Calculated properties

We ran HSE06 on w-Al0.67Sc0.33N:(Si,C) with Si substituting 4.17% of cations and C substituting 4.17% of anions (stress-free, one quasi-random Al30Sc16Si2C2N46 cell) (remark: this method missed its lab check) and found that its computed electronic band gap (counting any defect levels) is 3.4 eV.